Calculated properties

According to HSE06 hybrid DFT, FeCo3Ag in Cmcm (on the lattice of FePd3Ag) has a net magnetic moment of 1.82 μB/atom. At the LDA+U level, orthorhombic KRbMnF₅ in Pmmm, #47 shows a net magnetic moment of 0.50 μB/atom. According to PBEsol0, rhombohedral CdMoF₆ in R3̄, #148 (+1.6% (0001) biaxial strain) has a net magnetic moment of 0.25 μB/atom. According to WC, cubic TiIrCoCu in F4̄3m, #216 has a net magnetic moment of 0.11 μB/atom. According to WC, LaMnIn5 in P4/mmm (-1% biaxial strain in the (100) plane) has a net magnetic moment of 0.39 μB/atom. At the DFT (PBEsol) level, tetragonal Ru₄FeAl₃ in P4/mmm, #123 (under uniaxial strain of -1.5% in the [001] direction) shows a net magnetic moment of 0.00 μB/atom. At the DFT (PBEsol) level, rhombohedral HfTaV₂O₆ in R3, #146 (under an applied pressure of 15 GPa) shows a net magnetic moment of 0.10 μB/atom. At the MS2 level, L10 PtMn shows a net magnetic moment of 0.00 μB/atom. At the MS1 level, rhombohedral CaCu₃SiGe₃O₁₂ in R3̄, #148 shows a net magnetic moment of 0.15 μB/atom. At the DFT (PBEsol) level, hexagonal TiNiGe in P6̄m2, #187 (at the lattice parameters of TiIrGe) (remark: doubtful) shows a net magnetic moment of 0.00 μB/atom. At the DFT (PBEsol) level, Fe3Au5CoNi in Pm (on the lattice of Fe3Pt5CoNi) shows a net magnetic moment of 1.06 μB/atom. According to HSE06 hybrid DFT, cubic Mo₄GaTe₄Se₄ in F4̄3m, #216 (+1.5% biaxial strain in (001), no Poisson relaxation) has a net magnetic moment of 0.08 μB/atom. According to PBEsol+SOC, tetragonal Co₂AgCu₃ in P4/mmm, #123 has a net magnetic moment of 0.56 μB/atom. According to r2SCAN meta-GGA, tetragonal RaCrS₂ in P4/nmm, #129 (+4.5% biaxial strain in (001), no Poisson relaxation) has a net magnetic moment of 1.00 μB/atom. According to WC, monoclinic CoNi₄Cu₂ in C2/m, #12 has a net magnetic moment of 0.52 μB/atom. According to r2SCAN meta-GGA, orthorhombic Pb₃ZrTiRuO₉ in Amm2, #38 (+1.2% (100) biaxial strain) has a net magnetic moment of 0.13 μB/atom.